a-Zr0.58Hf0.27La0.15O1.216N0.473 / r2SCAN+rVV10 (remark: a learned potential made the glass; this method failed its lab check; its conductivities tend to be low) / κAF at 300 K: 0.851 W/(m·K) / coefficient of thermal diffusivity at 300 K: 0.357 mm²/s
a-(ZrO2)0.675(Bi2O3)0.325 / r2SCAN+rVV10 (remark: a learned potential made the glass; this method failed its lab check; its conductivities tend to be low) / κAF at 300 K: 0.654 W/(m·K) / coefficient of thermal diffusivity at 300 K: 0.303 mm²/s
a-ZnO–SnO2–In2O3 (68.1 mol% ZnO, 23.8 mol% SnO2, 8.1 mol% In2O3) / r2SCAN+rVV10 (remark: a learned potential made the glass; this method failed its lab check; its conductivities tend to be low) / κAF at 300 K: 0.808 W/(m·K) / coefficient of thermal diffusivity at 300 K: 0.308 mm²/s
a-Ge32Te29Se39 (at.%) / r2SCAN+rVV10 (remark: a learned potential made the glass; this method failed its lab check; its conductivities tend to be low) / κAF at 300 K: 0.136 W/(m·K) / coefficient of thermal diffusivity at 300 K: 0.111 mm²/s
a-Ag20Ge19Si11S50 (at.%) / r2SCAN+rVV10 (remark: a learned potential made the glass; this method failed its lab check; its conductivities tend to be low) / κAF at 300 K: 0.230 W/(m·K) / coefficient of thermal diffusivity at 300 K: 0.136 mm²/s
a-(SnO2)0.74(Ga2O3)0.105(ZnO)0.155 / r2SCAN+rVV10 (remark: a learned potential made the glass; this method failed its lab check; its conductivities tend to be low) / κAF at 300 K: 0.843 W/(m·K) / coefficient of thermal diffusivity at 300 K: 0.332 mm²/s
a-Ge46As5Sb19Te30 (at.%) / r2SCAN+rVV10 (remark: a learned potential made the glass; this method failed its lab check; its conductivities tend to be low) / κAF at 300 K: 0.171 W/(m·K) / coefficient of thermal diffusivity at 300 K: 0.126 mm²/s
a-Si0.58Y0.37Al0.05O0.822N0.646 / r2SCAN+rVV10 (remark: a learned potential made the glass; this method failed its lab check; its conductivities tend to be low) / κAF at 300 K: 0.854 W/(m·K) / coefficient of thermal diffusivity at 300 K: 0.399 mm²/s
a-(HfO2)0.626(La2O3)0.227(TiO2)0.147 / r2SCAN+rVV10 (remark: a learned potential made the glass; this method failed its lab check; its conductivities tend to be low) / κAF at 300 K: 0.768 W/(m·K) / coefficient of thermal diffusivity at 300 K: 0.329 mm²/s
a-Si0.53Al0.47O0.901N0.576 / r2SCAN+rVV10 (remark: a learned potential made the glass; this method failed its lab check; its conductivities tend to be low) / κAF at 300 K: 1.28 W/(m·K) / coefficient of thermal diffusivity at 300 K: 0.584 mm²/s
a-Si39Te11Se50 (at.%) / r2SCAN+rVV10 (remark: a learned potential made the glass; this method failed its lab check; its conductivities tend to be low) / κAF at 300 K: 0.157 W/(m·K) / coefficient of thermal diffusivity at 300 K: 0.133 mm²/s
a-(SiO2)0.758(TiO2)0.143(B2O3)0.06(Al2O3)0.038 / r2SCAN+rVV10 (remark: a learned potential made the glass; this method failed its lab check; its conductivities tend to be low) / κAF at 300 K: 0.858 W/(m·K) / coefficient of thermal diffusivity at 300 K: 0.484 mm²/s